Calculated properties

compound, space group, case, theory, remark, axial hyperfine parameter b of ⁹¹Zr (defined by A∥ = a + 2b) [MHz]
monoclinic ZrO2, P21/c, "La on Zr's site next to interstitial H, charge +1, spin 1/2, about C1 symmetry, nucleus: Zr with 7 O at 2.03 to 2.45 Å, 2.06 Å from the atom with the most spin", PBEsol on HSE06 geometries, "a lower, rearranged state exists; the isotropic part lacks core polarization", 0.62